DFT results

V<sub>3</sub>Co<sub>2</sub>Ga<sub>2</sub> (R-3m) was studied in r2SCAN+rVV10, where its density of states within about 0.4 eV of the Fermi level equals 0.630 states/eV per atom, its spin polarisation near the Fermi level equals 23.07 % and its largest spin moment on one atom equals 1.152 μB.
Within r²SCAN, tetragonal spinel NiRh<sub>2</sub>O<sub>4</sub> (remark: doubtful: the run may have ended in a false, metastable or unconverged electronic or spin state) is found to have a density of states within about 0.4 eV of the Fermi level of 0.368 states/eV per atom, a spin polarisation near the Fermi level of -93.39 % and a largest spin moment on one atom of 1.492 μB.
Within r2SCAN+D3(BJ)-ATM, a neutral In-on-P antisite in In5GaP4Sb2 (C222) (24-atom cell) is found to have a computed gap between filled and empty levels of 0.000 eV.
Neutral H<sub>i</sub> in Ti<sub>3</sub>ZnN (P6<sub>3</sub>/mmc) (30 atoms per supercell) was studied in HSE06, where its density of states within about 0.4 eV of the Fermi level equals 0.247 states/eV per atom.
Within r2SCAN+D3(BJ), La<sub>3</sub>LuO<sub>4</sub>Bi<sub>4</sub>S<sub>8</sub> (I4mm) is found to have a hole mass (harmonic mean over directions) of 0.228 m_e and an energy of mixing from LuOBiS2 and LaOBiS2 in the P4/nmm structure of 4.834 meV/atom.
Within PET-OMat-S (machine-learned potential), the (11-20) face of alpha-Zr<sub>2</sub>N<sub>2</sub>S (d<sub>slab</sub> = 5.4 Å) is found to have a surface energy of 1.52 J/m².
The (100) face of YScAs (P4/nmm) (d<sub>slab</sub> = 8.1 Å) was studied in HSE06, where its work function equals 3.38 eV.
Within SevenNet-0 (machine-learned potential), neutral Va<sub>Pd</sub> in PdAl<sub>5</sub> (I4/mcm) (in the aluminum-rich limit, using a cell of 48 atoms) is found to have a formation energy of 0.84 eV.
Within HSE06, the (100) face of TaNiP (Pnma) (d<sub>slab</sub> = 6.0 Å) is found to have a density of states within about 0.2 eV of the Fermi level of 0.387 states/eV per atom.
Within BEEF-vdW, the (001) surface of Co8Cu (I4/mmm) (7.0 Å film) (remark: doubtful: it includes the strain energy of another functional's geometry) is found to have a surface energy of 2.37 J/m².
Within PBEsol, a neutral Te vacancy (site 3 of 6) in Mg2Cd5STe6 (Cm) (28-atom cell) is found to have a mean outward shift of the defect site's first shell of neighbours of -0.327 Å and a largest shift of a host atom of 0.970 Å.
Within rVV10, a sheet of Hf<sub>3</sub>S<sub>4</sub>SeTe (Cm) (number of layers: 1) is found to have a computed smallest direct gap of 0.369 eV.